Crystal; Space group; Case; Method; Result
Ti4N3; Cmmm; -; anisotropic Eliashberg theory in PBEsol; Tc obtained by solving the anisotropic Eliashberg equations 1.0 K
Mn2WSi; Fm-3m; -; r2SCAN; volume 11.9 Å³/atom
Ca4ZnSi7; Fmm2; -; r2SCAN with the coupling to phonons; γ (r2SCAN, with SOC correction if any) 19.81 mJ/(mol K²)
Sn2GeTe3; P31; -; HSE06; calculated direct band gap 0.72 eV
NiMnPt2O6; Cmmm; -; r2SCAN+U; net spin moment 0.00 μB per atom
K2AgAuS2; C2/m; -; r2SCANh; "calculated direct band gap 3.40 eV; bandgap calculated with spin–orbit coupling (SOC) 2.99 eV; calculated density 4.60 g/cc; E_hull (compound itself excluded from the hull) 2 meV/atom"
AlAsO4; I41md; temperature: 300; r2SCAN; κL,c(300 K) from DFT (r2SCAN) + phonon BTE 30.52 W m⁻¹ K⁻¹
Ta4WSb3As; Cm; -; r2SCAN+rVV10; formation energy from the elements -0.21 eV per atom
CaLaAgSeS2; Pnma; (210) surface; r2SCAN; specific surface energy 0.57 J/m2
Ni2BeSi; Fm-3m; -; PBEsol; volume 9.8 Å³/atom
Li16Cu5Al11; F-43m; -; r2SCAN; "elastic shear modulus 40 GPa; modulus of elasticity 96 GPa"
Mg2TiS4; Imma; -; HSE06; "smallest HSE06 direct gap between the first and second conduction bands near the band edge (up to 5 eV) 0.47 eV; limited density-of-states mass md for electrons with the HSE06 hybrid functional 0.74 m₀"
Pb4La2O7; P-1; -; an independent-particle absorption spectrum (r2SCAN, shifted to HSE06's gap); "calculated blueshift of the optical absorption onset from the electronic band gap 0.26 eV; birefringence at a wavelength of 589 nm 0.058; real refractive index (589 nm) 2.29"
TiAu4; I4/m; -; r2SCAN; "elastic shear modulus 44 GPa; modulus of elasticity 120 GPa"
TlI3(10-10) surface; P-3c1; -; r2SCAN+rVV10; specific surface energy 0.18 J/m2
Na2N; Imm2; no spin; rev-vdW-DF2; "calculated density 1.32 g/cc; DOS(EF) 0.425 per eV per atom"
Th4P3; Pm-3m; -; r2SCAN; net spin moment 0.00 μB per atom
CaGa2O4; Pna21; -; r2SCANh; net spin moment 0.00 μB per atom
MgZnSc6Ti8N16; P222; -; r2SCAN; volume 10.2 Å³/atom
CaGaC3; R-3m; spin-orbit: if heavy; r2SCAN; r2SCAN resistivity of a square wire of width 8 nm at 300 K, including any spin-orbit correction 21.6 uOhm cm
Bi2O2ICl; Pmma; -; r2SCAN+rVV10; "elastic shear modulus 16 GPa; modulus of elasticity 41 GPa"
PbIn2Te3; Immm; -; r2SCAN+rVV10; net spin moment 0.00 μB per atom
CdZnP4; P41; (110) surface; r2SCAN; specific surface energy 0.75 J/m2
SnBi8Se; Imm2; -; r2SCAN+rVV10; formation energy from the elements -0.05 eV per atom